4H-carborundum (space group P6₃mc), point defect Os_Si, 4H polytype, charge +2, spin 1, on the quasi-cubic site of Si, about C3v symmetry, nucleus: C with 3 Si at 1.92 to 1.94 Å and 1 Os at 1.94 Å, 1.94 Å from the atom with the most spin, mean of 3 alike by PBEsol on HSE06 geometries => carbon-13 contact hyperfine coupling -5.98 MHz, b(¹³C) (where A∥ = a + 2b) -1.66 MHz, ∫(ρ↑ − ρ↓) dV over the atom's Voronoi cell 0.084 electrons